Simulation summary

| Formula | Symmetry | Case | lab value | Method | Remark | Result |
|---|---|---|---|---|---|---|
| KCdCl3 | Pm-3m | - | - | DFT (PBE) | doubtful | hole mass (harmonic mean over directions) 0.620 m_e |
| BaSrHfTiO6 | Pmmm | -2% [001] uniaxial strain | - | MACE-MPA-0+D3(BJ) (machine-learned potential) | - | energy relative to the unstrained cell 4.562 meV/atom; uniaxial stress, positive in tension -5.545 GPa |
| C15 YRh2 | - | -1.5% (001) biaxial strain | - | DFT (PBEsol) | - | density 9.603 g/cm³; mean distance to the nearest neighbour 2.746 Å; shortest distance from Y to its first shell of neighbours 3.050 Å; longest distance from Y to its first shell of neighbours 3.212 Å; strain normal to the (001) plane 1.722 % |
| InAl2P3 | P3m1 | +1.2% shear strain between [0001] and [1-100] | - | DFT (PBE) | - | mean distance to the nearest neighbour 2.408 Å; shortest distance from In to its first shell of neighbours 2.506 Å; longest distance from In to its first shell of neighbours 2.571 Å |
| InGaSe2 | P-3m1 | - | - | HSE06@PBE | - | computed smallest direct gap 1.028 eV |
| AgInO2 | R-3m | at 20 gigapascals | - | DFT (PBE) | - | volume 12.1 Å³/atom |
| CdZnTe2 | P3m1 | +2% (0001) biaxial strain | - | r2SCAN meta-GGA | - | volume 32.7 Å³/atom |
| MoFe | P4/mmm | - | - | DFT (PBE) | - | density of states within about 0.2 eV of the Fermi level 0.823 states/eV per atom; spin polarisation near the Fermi level -15.28 %; largest spin moment on one atom 2.593 μB |
| Mn3TeO6 | R3 | - | - | DFT (PBEsol) | - | largest spin moment on one atom 4.345 μB |
| HfMoSe5 | I4mm | at 1 GPa | - | DFT (PBEsol) | - | volume 38.6 Å³/atom |
| Bi2Te3 | - | sheet, +0.5% biaxial strain in its plane | - | MS2 | - | electron affinity 4.48 eV |
| PbSiGe2 | Pmm2 | +4.5% [100] uniaxial strain | - | LAK | - | volume 28.6 Å³/atom |
| LaCu2InO4 | C2/m | +1% biaxial strain in the (001) plane | - | SevenNet-0 (machine-learned potential) | - | lowest optical phonon at the zone centre (negative if imaginary) 74.92 cm⁻¹ |
| TiCoNi2Al2 | P3m1 | +1% (0001) biaxial strain | - | MACE-MPA-0 (machine-learned potential) | - | energy relative to the unstrained cell 2.547 meV/atom; mean in-plane stress, positive in tension 3.237 GPa |
| WMo7 | P2/m | - | - | PET-OMat-S (machine-learned potential) | - | volume 15.8 Å³/atom |
| Li2AuAs | Fm-3m | - | - | DFT (PBEsol) | - | density of states within about 0.2 eV of the Fermi level 0.284 states/eV per atom; mean Fermi velocity 9.545 10⁵ m/s |
| ferroelectric LiTaO3 | R3c | +0.8% uniaxial strain along [0001] | - | PET-OMat-S (machine-learned potential) | - | energy relative to the unstrained cell 0.502 meV/atom; uniaxial stress, positive in tension 1.793 GPa |
| Na4TiP2O9 | Cmme | ε = +2% along [001], all other strain components zero | - | PET-OMAD-S (machine-learned potential) | - | lowest optical phonon at the zone centre (negative if imaginary) -119.8 cm⁻¹ |
| Al2In2BiAs2Sb | Pmm2 | ε = -3% along [010], all other strain components zero | - | r2SCAN meta-GGA | - | computed band gap 0.00 eV |
| InGaZnO4 | R3m | -3% [11-20] uniaxial strain | unstrained InGaZnO4 (amorphous): electron mass = 0.34 m_e | DFT (PBEsol) | - | mean electron effective mass 0.19 m_e |
| Ga3Al3PAs5 | P3m1 | in the In3Al3PAs5 lattice | - | PET-OMat-S+D3(BJ) (machine-learned potential) | - | shear modulus (Hill average) 38.32 GPa; Young's modulus (Hill average) 87.33 GPa; elastic constant C11 97.35 GPa; elastic constant C12 15.88 GPa; elastic constant C13 8.54 GPa; elastic constant C33 102.8 GPa |
| LiBaBi | P-6m2 | - | - | DFT (PBE) | - | bulk modulus 26 GPa |
| diamond (C) | - | -1.5% (001) biaxial strain | unstrained C (diamond, Fd-3m): highest zone-centre phonon = 1332.3 cm⁻¹ (triply degenerate, only first-order mode, Raman) | DFT-LDA | without LO-TO splitting | highest zone-center phonon frequency 1370 cm-1 |
| AlBNAs | R3m | - | - | DFT-LDA | doubtful: it includes the strain energy of another functional's geometry | formation energy -0.39 eV/atom |